| Formula | Space group | Case | Functional | Remark | Result |
|---|---|---|---|---|---|
| zinc-blende GaAs | F-43m | O on As's site next to Si on Ga's site, in its lowest form at each charge | DD-r2SCAN | - | relaxation volume in charge state +2 with the Fermi level at the valence band maximum -1.9 Å³; charge-state +2 relaxation volume, Fermi level pinned to the conduction band edge 34.4 Å³; minimum dE_f/dε over defect orientations for biaxial tensile strain in the (001) plane, q = +2, E_F at the VBM -23 meV/%; max. slope of formation energy vs. (001) biaxial tensile strain across orientational variants of the defect, q = +2, E_F = VBM 77 meV/%; strain derivative of the defect formation energy for uniaxial stress along [110] (tensile strain positive), charge state +2, E_F at the VBM, minimum over defect orientations -23 meV/%; formation energy change per unit tensile strain under [110] uniaxial stress, highest value over orientations, q = +2, E_F at the valence band maximum 88 meV/% |
| 4H-SiC | P6₃mc, hexagonal | carbon monovacancy paired with silicon-site magnesium (VC–MgSi), most favourable atomic arrangement for each defect charge | r2SCAN | not checked against measurements | relaxation volume in charge state -1 with the Fermi level at the valence band maximum 4.5 Å³; charge-state -1 relaxation volume, Fermi level pinned to the conduction band edge 4.1 Å³; slope of defect formation energy vs. (001) biaxial tensile strain, charge state -1, Fermi level at VBM 5 meV/%; strain derivative of the defect formation energy for uniaxial stress along [100] (tensile strain positive), charge state -1, E_F at the VBM, minimum over defect orientations -10 meV/%; formation energy change per unit tensile strain under [100] uniaxial stress, highest value over orientations, q = -1, E_F at the valence band maximum 27 meV/% |
| HfZrO4 | Pc | La on Hf's site next to Mg on Hf's site, an ordered alloy, in its lowest form at each charge | DD-r2SCAN | not checked against measurements | relaxation volume in charge state -1 with the Fermi level at the valence band maximum 12.4 Å³; charge-state -1 relaxation volume, Fermi level pinned to the conduction band edge 10.2 Å³; slope of defect formation energy vs. (001) biaxial tensile strain, charge state -1, Fermi level at VBM -151 meV/%; slope of defect formation energy vs. tensile strain, uniaxial stress along [100], charge -1, Fermi level at the valence band edge 46 meV/% |
| monoclinic HfO₂ | - | oxygen-site sulfur paired with hafnium-site calcium (SO–CaHf), most favourable atomic arrangement for each defect charge | r2SCAN | not checked against measurements | V_rel (q = 0) 18.2 Å³; formation energy sensitivity to equibiaxial tensile strain in the (001) plane for the defect with charge 0, ∂E_form/∂ε -329 meV/%; strain coefficient of the formation energy for uniaxial stress along [100], tension positive, charge state q = 0 -225 meV/% |
| zinc-blende ZnS | - | zinc-site titanium (TiZn), most favourable atomic arrangement for each defect charge | DD-r2SCAN | not checked against measurements | V_rel (q = 0) 8.1 Å³; formation energy sensitivity to equibiaxial tensile strain in the (001) plane for the defect with charge 0, ∂E_form/∂ε -32 meV/%; strain coefficient of the formation energy for uniaxial stress along [110], tension positive, charge state q = 0 -17 meV/% |
| ZrAl | Cmcm, orthorhombic | one added atom of zirconium, having replaced one Al by kick-out, that Al pushed off its site | r2SCAN | may depend on the cell's size; another form may be the real one | ΔV_rel, 192-site supercell 28.2 Å³; shortest defect–Al distance 2.81 Å |
| cubic Y₂O₃ | Ia-3, cubic | yttrium-site silicon paired with yttrium-site aluminum (SiY–AlY), most favourable atomic arrangement for each defect charge | HSE06 | not checked against measurements | relaxation volume in charge state -1 with the Fermi level at the valence band maximum -7.8 Å³; charge-state -1 relaxation volume, Fermi level pinned to the conduction band edge -12.4 Å³; minimum dE_f/dε over defect orientations for biaxial tensile strain in the (001) plane, q = -1, E_F at the VBM 44 meV/%; max. slope of formation energy vs. (001) biaxial tensile strain across orientational variants of the defect, q = -1, E_F = VBM 96 meV/%; strain derivative of the defect formation energy for uniaxial stress along [110] (tensile strain positive), charge state -1, E_F at the VBM, minimum over defect orientations -2 meV/%; formation energy change per unit tensile strain under [110] uniaxial stress, highest value over orientations, q = -1, E_F at the valence band maximum 68 meV/% |
| wurtzite GaN | P6₃mc, hexagonal | nitrogen-site sulfur paired with gallium-site iron (SN–FeGa), most favourable atomic arrangement for each defect charge | DD-r2SCAN | not checked against measurements | V_rel (q = 0) 13.9 Å³; formation energy sensitivity to equibiaxial tensile strain in the (001) plane for the defect with charge 0, ∂E_form/∂ε -300 meV/%; strain derivative of the defect formation energy for uniaxial stress along [100] (tensile strain positive), charge state 0, minimum over defect orientations -109 meV/%; highest slope of formation energy vs. tensile strain among defect orientations, uniaxial stress along [100], charge 0 -97 meV/% |
| CuAu-I ordered InGaAs₂ | P-4m2, tetragonal | hydrogen interstitial defect paired with arsenic-site sulfur (Hᵢ–S_{As}), ordered alloy, ground-state structure in each charge state | HSE06 | not checked against measurements | V_rel (q = 0) 4.7 Å³; formation energy sensitivity to equibiaxial tensile strain in the (001) plane for the defect with charge 0, ∂E_form/∂ε -35 meV/%; min. dE_f/dε over orientations (uniaxial stress ∥ [100], tetragonal cell, tensile ε > 0, q = 0) -39 meV/%; max. dE_f/dε over orientations (uniaxial stress ∥ [100], tetragonal cell, tensile ε > 0, q = 0) 5 meV/% |
| zinc-blende GaP | F-43m | Se on P's site next to a vacancy of P, in the lowest form on its migration path | HSE06 | a rival form or path lies close; not checked against measurements | relaxation volume in charge state -2 with the Fermi level at the valence band maximum -0.7 Å³; charge-state -2 relaxation volume, Fermi level pinned to the conduction band edge 5.7 Å³ |
| cubic diamond (C) | - | vacancy paired with sulfur on a lattice site (VC–SC), most favourable atomic arrangement for each defect charge | DD-r2SCAN | - | relaxation volume in charge state -2 with the Fermi level at the valence band maximum 4.5 Å³; charge-state -2 relaxation volume, Fermi level pinned to the conduction band edge 2.8 Å³; slope of defect formation energy vs. (001) biaxial tensile strain, charge state -2, Fermi level at VBM -235 meV/%; strain derivative of the defect formation energy for uniaxial stress along [110] (tensile strain positive), charge state -2, E_F at the VBM, minimum over defect orientations -204 meV/%; formation energy change per unit tensile strain under [110] uniaxial stress, highest value over orientations, q = -2, E_F at the valence band maximum -29 meV/% |
| zinc-blende BAs | - | boron monovacancy paired with arsenic-site carbon (VB–CAs), most favourable atomic arrangement for each defect charge | HSE06 | not checked against measurements | relaxation volume in charge state -2 with the Fermi level at the valence band maximum -12.6 Å³; charge-state -2 relaxation volume, Fermi level pinned to the conduction band edge -10.5 Å³; minimum dE_f/dε over defect orientations for biaxial tensile strain in the (001) plane, q = -2, E_F at the VBM 149 meV/%; max. slope of formation energy vs. (001) biaxial tensile strain across orientational variants of the defect, q = -2, E_F = VBM 226 meV/%; strain derivative of the defect formation energy for uniaxial stress along [110] (tensile strain positive), charge state -2, E_F at the VBM, minimum over defect orientations 32 meV/%; formation energy change per unit tensile strain under [110] uniaxial stress, highest value over orientations, q = -2, E_F at the valence band maximum 189 meV/% |
| α-quartz GeO₂ | P3₁21, trigonal | hydrogen interstitial defect paired with germanium-site hafnium (Hᵢ–Hf_{Ge}), most favourable atomic arrangement for each defect charge | HSE06 | not checked against measurements | relaxation volume in charge state +1 with the Fermi level at the valence band maximum 13.3 Å³; charge-state +1 relaxation volume, Fermi level pinned to the conduction band edge 22.2 Å³; slope of defect formation energy vs. (001) biaxial tensile strain, charge state +1, Fermi level at VBM -42 meV/%; strain derivative of the defect formation energy for uniaxial stress along [100] (tensile strain positive), charge state +1, E_F at the VBM, minimum over defect orientations -42 meV/%; formation energy change per unit tensile strain under [100] uniaxial stress, highest value over orientations, q = +1, E_F at the valence band maximum 11 meV/% |
| diamond-cubic Ge | - | gold on a lattice site (AuGe), most favourable atomic arrangement for each defect charge | HSE06 | the spin is unsure | relaxation volume in charge state -1 with the Fermi level at the valence band maximum 4.0 Å³; charge-state -1 relaxation volume, Fermi level pinned to the conduction band edge -4.1 Å³; minimum dE_f/dε over defect orientations for biaxial tensile strain in the (001) plane, q = -1, E_F at the VBM -161 meV/%; max. slope of formation energy vs. (001) biaxial tensile strain across orientational variants of the defect, q = -1, E_F = VBM 45 meV/%; strain derivative of the defect formation energy for uniaxial stress along [110] (tensile strain positive), charge state -1, E_F at the VBM, minimum over defect orientations -79 meV/%; formation energy change per unit tensile strain under [110] uniaxial stress, highest value over orientations, q = -1, E_F at the valence band maximum 22 meV/% |
| Ru₂Si | Pnma, orthorhombic | ruthenium monovacancy paired with a nitrogen interstitial defect (V_{Ru}–Nᵢ), 4c-site Ru vacancy, first neighbor Si at 2.45 Å | r2SCAN | - | ΔV_rel, 192-site supercell 3.5 Å³; shortest defect–Si distance 1.75 Å; separation between the N defect and the vacancy center 2.00 Å; Bader charge on the N point-defect atom -1.49 e |
| zinc-blende AlAs | F-43m | interstitial C, in the lowest form on its migration path | HSE06 | a rival form or path lies close; not checked against measurements | relaxation volume in charge state -2 with the Fermi level at the valence band maximum 2.8 Å³; charge-state -2 relaxation volume, Fermi level pinned to the conduction band edge 9.6 Å³ |
| TaSi₂ | P6₂22, hexagonal | V_Ta–S complex, S adjacent to 5 Si and 1 Ta | r2SCAN | rough, from a coarse k-mesh | Ω_rel 5.1 Å³ |
| corundum (Al₂O₃) | - | aluminum-site silicon paired with oxygen-site nitrogen (SiAl–NO), most favourable atomic arrangement for each defect charge | r2SCAN | not checked against measurements | relaxation volume in charge state +1 with the Fermi level at the valence band maximum -0.2 Å³; charge-state +1 relaxation volume, Fermi level pinned to the conduction band edge 7.7 Å³ |
| beta-Si₃N₄ | - | nitrogen monovacancy paired with silicon-site hafnium (VN–HfSi), most favourable atomic arrangement for each defect charge | DD-r2SCAN | not checked against measurements | V_rel (q = 0) 6.6 Å³ |
| body-centered cubic Nb | - | helium interstitial defect (Heᵢ), in the energetically most favorable arrangement on its migration route | r2SCAN | the same calculation in PBEsol missed its lab check | Ω_rel 6.8 Å³ |
| alpha-quartz SiO2 | P3221 | vacancy of Si next to interstitial H, in its lowest form at each charge | HSE06 | depends on the cell's size; not checked against measurements | V_rel (q = 0) -12.7 Å³ |
| rock-salt ZrN | Fm-3m, cubic | zirconium-site zinc (ZnZr) | PBEsol | not checked against measurements | Ω_rel -2.3 Å³; dE_f/dε for biaxial strain in the (001) plane, tension positive 63 meV/%; dE_f/dε (uniaxial stress ∥ [100], tensile ε > 0) 26 meV/% |
| monoclinic ZrO₂ | P2₁/c, monoclinic | native oxygen interstitial paired with zirconium-site niobium (Oᵢ–Nb_{Zr}), most favourable atomic arrangement for each defect charge | r2SCAN | not checked against measurements | relaxation volume in charge state -1 with the Fermi level at the valence band maximum -2.1 Å³; charge-state -1 relaxation volume, Fermi level pinned to the conduction band edge -2.2 Å³; slope of defect formation energy vs. (001) biaxial tensile strain, charge state -1, Fermi level at VBM 106 meV/%; slope of defect formation energy vs. tensile strain, uniaxial stress along [100], charge -1, Fermi level at the valence band edge 47 meV/% |
| periclase (MgO) | - | magnesium-site titanium paired with oxygen-site fluorine (TiMg–FO), most favourable atomic arrangement for each defect charge | HSE06 | not checked against measurements | V_rel (q = 0) 8.2 Å³ |
| zircon-type HfSiO₄ | - | platinum interstitial defect (Ptᵢ), in the energetically most favorable arrangement on its migration route | r2SCAN | not checked against measurements | V_rel (q = 0) 11.7 Å³ |
| zinc-blende InP | F-43m | interstitial N, in the lowest form on its migration path | r2SCAN | a rival form or path lies close; this method missed its lab check | relaxation volume in charge state +1 with the Fermi level at the valence band maximum 15.5 Å³; charge-state +1 relaxation volume, Fermi level pinned to the conduction band edge 29.2 Å³ |
| 2H-AlN | - | aluminum-site magnesium paired with aluminum-site lithium (MgAl–LiAl), most favourable atomic arrangement for each defect charge | DD-r2SCAN | not checked against measurements | relaxation volume in charge state -1 with the Fermi level at the valence band maximum 9.1 Å³; charge-state -1 relaxation volume, Fermi level pinned to the conduction band edge 2.1 Å³; slope of defect formation energy vs. (001) biaxial tensile strain, charge state -1, Fermi level at VBM -351 meV/%; strain derivative of the defect formation energy for uniaxial stress along [100] (tensile strain positive), charge state -1, E_F at the VBM, minimum over defect orientations -147 meV/%; formation energy change per unit tensile strain under [100] uniaxial stress, highest value over orientations, q = -1, E_F at the valence band maximum -113 meV/% |
| wurtzite ZnO | P63mc | Se on O's site, in its lowest form at each charge | DD-r2SCAN | not checked against measurements | relaxation volume in charge state +2 with the Fermi level at the valence band maximum 21.5 Å³; charge-state +2 relaxation volume, Fermi level pinned to the conduction band edge 26.5 Å³; slope of defect formation energy vs. (001) biaxial tensile strain, charge state +2, Fermi level at VBM -286 meV/%; strain derivative of the defect formation energy for uniaxial stress along [100] (tensile strain positive), charge state +2, E_F at the VBM, minimum over defect orientations -91 meV/%; formation energy change per unit tensile strain under [100] uniaxial stress, highest value over orientations, q = +2, E_F at the valence band maximum -72 meV/% |
| Ti₅Si₃ | P6₃/mcm, hexagonal | carbon interstitial defect (Cᵢ), most favorable position, C 6-fold coordinated by Ti | r2SCAN | rough, from a coarse k-mesh | Ω_rel 0.4 Å³ |
| Ti₂N | P4₂/mnm, tetragonal | chlorine interstitial defect (Clᵢ), other low-energy Cl position, 6 Ti + 2 N coordination, distance to nearest ideal Ti site 1.77 Å | r2SCAN | rough, from a coarse k-mesh | Ω_rel 11.1 Å³ |
| monoclinic Ga₂O₃ | - | gallium-site iron paired with gallium-site beryllium (FeGa–BeGa), most favourable atomic arrangement for each defect charge | DD-r2SCAN | not checked against measurements | relaxation volume in charge state +1 with the Fermi level at the valence band maximum -8.2 Å³; charge-state +1 relaxation volume, Fermi level pinned to the conduction band edge -1.0 Å³ |
| bixbyite In₂O₃ | Ia-3, cubic | indium-site zinc paired with indium-site tin (ZnIn–SnIn), most favourable atomic arrangement for each defect charge | DD-r2SCAN | not checked against measurements | V_rel (q = 0) -6.0 Å³; lowest (most negative or least positive) strain derivative of the formation energy among defect orientations, (001) biaxial tension, q = 0 67 meV/%; biaxial strain coefficient of the defect formation energy ((001) plane, tensile positive), highest value over all orientations, charge state 0 72 meV/%; strain derivative of the defect formation energy for uniaxial stress along [110] (tensile strain positive), charge state 0, minimum over defect orientations 8 meV/%; highest slope of formation energy vs. tensile strain among defect orientations, uniaxial stress along [110], charge 0 42 meV/% |